First-principles data

cubic platinum (Pt) (space group Fm-3m, No. 225), freestanding 1.36-nm-thick (111)-oriented thin film, [10-1] transport, 6 ML slab, 300 K
functional: RPBE on rescaled PBEsol geometries
remark: not checked against measurements
G_ball/W (ΔE_F = -0.2 eV): 33.4 G₀/nm
G_ball/W (ΔE_F = -0.1 eV): 33.6 G₀/nm
G_ball/W (ΔE_F = +0.1 eV): 27.3 G₀/nm
G_ball/W (ΔE_F = +0.2 eV): 22.4 G₀/nm

electron-impact cracking of SbFCl2 gas to SbFCl⁺ + Cl + 2e⁻
functional: PBE0-D3(BJ)//ωB97X-D3(BJ)
remark: not checked against measurements
thermochemical onset at 0 K: 11.97 eV

a-Si3N4 with 4.3 NH2/nm² and 4.3 NH/nm², reaction N-H* + Hf(NMe2)4 → N-Hf(NMe2)3* + HNMe2 (Hf(NMe2)4 = tetrakis(dimethylamido)hafnium) at a full inhibitor layer of dichlorodimethylsilane (bound by SiMe2Cl2 + H* → SiC2H6Cl* + HCl; 2.6 per nm²), less one molecule per cell,, cell footprint 1.16 nm²
functional: r2SCAN+rVV10
remark: one patch of a glass that a learned potential made; the slab has a lower form
reacting H-N distance at the transition state (shorter of two): 1.29 Å
d_long(H-N) of the reacting pairs at the TS: 1.33 Å
reacting Hf-N distance at the transition state (shorter of two): 2.22 Å
d_long(Hf-N) of the reacting pairs at the TS: 2.45 Å

cubic scandium trialuminide (Al3Sc) (space group Pm-3m, No. 221), O hopping between interstitial positions, highest-energy TS for 3D migration, O coordination: 3 Al + 2 Sc
functional: r²SCAN
q_Bader(O): -1.83 e
V_Bader(O): 12.3 Å3

Si(100)-(2×1), with one Cl on each dimer atom, C atom (bonded to 2 H and 2 C; one of 2 alike) of intact adsorbed BuNH2, coverage 0.85 per nm²
functional: HSE06 ΔSCF on r2SCAN+rVV10 geometries
remark: not checked against measurements
core-level C 1s binding-energy shift (relative to C bonded to 2 H and 2 C in gaseous BuNH2, 1.52 and 1.52 Å from its heavy neighbours): 0.26 eV

near-interface O vacancy in GeO2/Ge(001), 0.6 Å into the amorphous GeO2 from interface 1, total charge 0, reaction: Ge-Ge + HF → Ge-F + H-Ge
functional: HISS
remark: one path at one site in one model; the bonds that change differ from those named; may include a change elsewhere in the stack; not checked against measurements
IS energy referenced to the separated reactants, neutral site and gas-phase HF: -0.16 eV
energy of the transition state with respect to the neutral site plus free HF: 1.02 eV

clean NiSi(010) (Pnma setting, b the shortest axis), C atom (bonded to H and 2 C, and to Ni of the surface; one of 2 alike) of intact adsorbed pyridine, θ = 0.89 nm⁻²
functional: r2SCAN on r2SCAN+rVV10 geometries
remark: the thin slab distorts; the surface is metastable, as it has a lower form
ground-state Bader charge of C: -0.13 e
Q_Bader of C (final state, incl. core-hole charge): -1.23 e
screening electrons gained by the adsorbate with the core hole (Bader count, which overstates charge transfer): 0.79

monoclinic IGZO (InGaZnO4) (space group P2/m, No. 10), N_O, Ga and Zn ordered in rows, charge 0, spin 1/2, on the O site with 2 Ga and 2 Zn at a mean 2.03 Å, about Cs symmetry, nucleus: O with 1 Zn at 2.00 Å and 3 In at 2.15 to 2.16 Å, 2.93 Å from the atom with the most spin
functional: HSE06
net p-electron spin within the atom's projector augmented-wave sphere: 0.019 electrons

bare RuAl(110), surface Ru atom (bonded to 6 Al and 4 Ru, and to Cl of the adsorbate; 0.2 Å above the adsorbate-free surface's top heavy atom; one of 4 alike) beside intact adsorbed TaCl5, coverage 1.00 per nm²
functional: RPBE ΔSCF on r2SCAN+rVV10 geometries
remark: its lab check passed, but had no case like this; at best metastable, as a reacted form is lower
Ru 3d5/2 core-level shift with respect to the substrate line: 0.25 eV

monoclinic hafnium oxide (space group P21/c, No. 14), N_O–C_O center, charge +3, on the O site with 3 Hf at 2.04 to 2.14 Å, atom: C with 1 N at 1.18 Å and 2 Hf at 2.41 to 2.47 Å, part of the defect
functional: HSE06 ΔSCF on r2SCAN geometries
remark: such values missed their lab check
C 1s core-level binding energy shift relative to interstitial C in charge state +4: -4.58 eV

Na adatom on free-standing 1L 1H-MoSe2 with one V_Mo point defect, transition-state structure for through-plane migration across the sheet
functional: r2SCAN+rVV10
perpendicular distance from the mid-plane of the sheet: 1.87 Å
QTAIM charge of Na: 0.82 e
Hirshfeld moment on Na: 0.00 μ_B
N↑ − N↓: 1 μ_B
shortest Na-Se distance: 2.51 Å
E_def(sheet): 1.38 eV

gas-phase reaction Pt(CH3)2(CO)2 → Pt(CO)2 + C2H6
functional: CCSD(T)//PBE0-D3(BJ)
remark: not checked against measurements
molar reaction enthalpy at 298 K: -6.8 kJ/mol

reaction of Ni(tmeda)Cl2* with AlI2* to form Ni(tmeda)Cl* and AlClI2* on Al/Ni-terminated NiAl(110), tmeda: tetramethylethylenediamine
functional: harmonic transition-state theory on r2SCAN+rVV10//rev-vdW-DF2
remark: the same calculation in rev-vdW-DF2 missed its lab check on barriers; a pose with a barely broken bond is lower; further bonds break past the saddle
300 °C reverse rate constant per site at unit coverages, log10(k/s⁻¹): 5.0

SiO2(101) (α-cristobalite, 4.9 single silanols/nm²), band of the bend of OH bonded to Si (mixed with the motion of the slab's own bonds; the lower in wavenumber of 2 such; one mode per cell) at the reacting site before the step O-SiH2I* + H2O → O-SiH2(OH)* + HI (earlier: SiH2I2 binds at O-H and loses I as HI), cell covering 1.6 square nanometres
functional: rev-vdW-DF2
remark: not checked against measurements; less sure, as it couples to atoms that were held
I_IR per cell (E ⊥ surface): 3.0 km/mol

H-transfer step from adsorbed CHCOH to the Ru(10-15) surface, CHCOH* → CCOH* + H*
functional: r2SCAN+rVV10//rev-vdW-DF2
remark: not checked against measurements
ΔE_r (each adsorbed species calculated separately): -0.53 eV

cubic copper (Cu) (space group Fm-3m, No. 225), substitutional-interstitial Mn-H pair (Mn on the Cu site), separated by 1.80 Å, 3 host atoms adjacent to both, 3 Cu around H, 108-site supercell
functional: r²SCAN
μ(Mn): 3.84 μ_B
μ(H): 0.02 μ_B

m-zirconia, C_O, charge +1, spin 1/2, on the O site with 3 Zr at a mean 2.09 Å, about C1 symmetry, nucleus: O with 4 Zr at 2.16 to 2.29 Å, 2.65 Å from the atom with the most spin
functional: r2SCAN on HSE06 geometries
remark: this charge is never the stable one; in a test radical the isotropic part was over 25% off the all-electron value
¹⁷O isotropic hyperfine coupling constant: -10.9 MHz
axial component of the ¹⁷O hyperfine tensor, (A∥ − A_iso)/2: -4.50 MHz

wurtzite AlN with 4.17% Zn and 4.17% Si on the cation sublattice, zero stress, single Al44Zn2Si2N48 SQS, lowest-energy unconstrained switching path found, 48 f.u. reversed
functional: r2SCAN+rVV10
volume per cation site at the transition state: 21.16 Å3
c/a (TS): 1.622
calculated VBM–CBM gap (at the transition state): 3.89 eV

chlorine-passivated Ge(100)-2×1 surface with one chlorine atom on each dimer atom, etch step (*Ge)2(*GeCl)GeCl + HF(g) → (*Ge)2(*GeCl)GeF + HCl(g) (HF replacing Cl), computational cell spanning 1.28 nm² in the surface plane
functional: r2SCAN+rVV10
remark: this method missed its lab check on barriers
activation energy from the adsorbed state: 1.04 eV
ΔE_TS vs. isolated reactants: 0.68 eV
E(TS) − E(adsorbed products): 0.51 eV
overall activation barrier including desorption (largest uphill energy difference from any state to a later one): 1.04 eV

reaction Rh(MeCp)(chd)* → Rh(MeCp)* + chd* on Rh(111), chd: 1,3-cyclohexadiene
functional: RPBE//rev-vdW-DF2
remark: this method puts whole depositions too far uphill
ΔE_r (each adsorbed species calculated separately): -1.67 eV

cubic beryllium telluride (BeTe) (space group F-43m, No. 216), coherent (111) twin boundary, rotation-type twin, boundary-to-boundary separation 36 Å
functional: HSE06 on r2SCAN geometries
remark: not checked against measurements
calculated bandgap of the fault-free crystal: 2.690 eV

a-In-Zn-O (cation ratio In:Zn = 1:1), O atom (neighbours Zn at 1.97 Å (which has 4 O), Zn at 2.04 Å (4 O), In at 2.09 Å (5 O), In at 2.18 Å (6 O); 2.69 Å from the defect) at an O vacancy holding one H (charge +1; as H on metal; the missing O was bonded to 2 In and 1 Zn; nearest metals In at 2.0 Å, Zn at 2.1 Å, In at 2.2 Å, In at 3.1 Å and Zn at 3.7 Å)
functional: HSE06 on r2SCAN geometries
remark: such values missed their lab check; a learned potential made the glass
C_Q (e²qQ/h) of ¹⁷O: 3.95 MHz
quadrupolar asymmetry parameter η_Q: 0.30

NiSi2 (space group Fm-3m), free-standing 0.62 nm thick (111) film, 6 atomic layers, both faces Si-terminated and cut 0.78 Å above the next Ni layer, with 8 H atoms/nm² adsorbed in an ordered layer on the top face
functional: r²SCAN
remark: magnetic here, unlike the bulk, perhaps spuriously
separation of atomic planes 1 and 2 from the top after relaxation: 0.843 Å
separation of atomic planes 2 and 3 from the top after relaxation: 0.508 Å
separation of atomic planes 3 and 4 from the top after relaxation: 1.768 Å

gas-phase formation of Ti(SiCl3)F3 and HF from TiF4 and SiHCl3 by silylation
functional: transition-state theory with Eckart tunneling on CCSD(T)//ωB97X-D3(BJ)
remark: not checked against measurements; its basis overbinds saddles with such heavy atoms, so the barrier is probably too low
log10 k at 100 °C (high-pressure limit, k in cm³ molecule⁻¹ s⁻¹): -45.0
log10 k at 200 °C (high-pressure limit, k in cm³ molecule⁻¹ s⁻¹): -38.5
log10 k at 300 °C (high-pressure limit, k in cm³ molecule⁻¹ s⁻¹): -34.2
log10 k at 400 °C (high-pressure limit, k in cm³ molecule⁻¹ s⁻¹): -31.2